Calculated properties

We ran DFT (LDA) on In<sub>4</sub>N<sub>3</sub>As (Pmm2, orthorhombic) and found that its electronic DOS in a window of about ±0.2 eV centered on the Fermi energy is 0.101 states/eV per atom.

We ran WC+SOC on fcc metallic silver (remark: doubtful) and found that its electronic DOS in a window of about ±0.2 eV centered on the Fermi energy is 0.270 states/eV per atom.

We ran TPSS on VHf<sub>2</sub>NbC<sub>4</sub> (Pmmm, orthorhombic) (-3% biaxial strain parallel to (001), zero out-of-plane strain) and found that its electronic DOS in a window of about ±0.2 eV centered on the Fermi energy is 0.355 states/eV per atom.

We ran WC on SnAl<sub>7</sub> (P4/mmm, tetragonal) (lattice parameters set to GaAl<sub>7</sub> values) and found that its electronic DOS in a window of about ±0.2 eV centered on the Fermi energy is 0.390 states/eV per atom.

We ran DFT-PBE on ScAlBi<sub>2</sub> (R-3m, rhombohedral) and found that its electronic DOS in a window of about ±0.2 eV centered on the Fermi energy is 0.556 states/eV per atom and its average Fermi velocity is 5.081 10⁵ m/s.

We ran revTPSS on TiMo (R-3m, rhombohedral) (under 6 GPa pressure) and found that its electronic DOS in a window of about ±0.2 eV centered on the Fermi energy is 1.191 states/eV per atom and its average Fermi velocity is 4.266 10⁵ m/s.

When PbGeMo<sub>2</sub>Te<sub>6</sub> (R3, rhombohedral) is calculated with LDA (VWN), the electronic DOS in a window of about ±0.2 eV centered on the Fermi energy is 0.587 states/eV per atom, the DOS spin polarization near E<sub>F</sub> is 55.88 % and the largest on-site spin moment is 1.587 μB.

When Ni2CuSn (Ama2) is calculated with DFT-PBE, the electronic DOS in a window of about ±0.2 eV centered on the Fermi energy is 0.580 states/eV per atom.

When ordered W<sub>0.5</sub>Mo<sub>0.5</sub>Si<sub>2</sub> (P4/mmm, tetragonal) is calculated with DFT-PBEsol, the electronic DOS in a window of about ±0.2 eV centered on the Fermi energy is 0.087 states/eV per atom, the Drude ħω_p (rms average over x, y and z) is 2.561 eV, the Drude ħω_p (ab-plane component) is 2.386 eV, the bare c-axis plasma frequency ω<sub>p</sub>,c is 2.879 eV, the direction-averaged ρλ is 49.49 10⁻¹⁶ Ω m² and the basal-plane ρλ is 55.10 10⁻¹⁶ Ω m².

When CsCl-type cobalt monosilicide (Pm-3m, cubic) is calculated with DFT-PBEsol, the electronic DOS in a window of about ±0.2 eV centered on the Fermi energy is 0.898 states/eV per atom, the DOS spin polarization near E<sub>F</sub> is -52.09 % and the largest on-site spin moment is 0.474 μB.

We ran revPBE on Pt<sub>2</sub>PdCoSi<sub>4</sub> (Pm, monoclinic) and found that its electronic DOS in a window of about ±0.2 eV centered on the Fermi energy is 0.287 states/eV per atom.

When Mo<sub>5</sub>As<sub>4</sub> (I4/m, tetragonal) is calculated with DFT-PBEsol, the electronic DOS in a window of about ±0.2 eV centered on the Fermi energy is 0.468 states/eV per atom.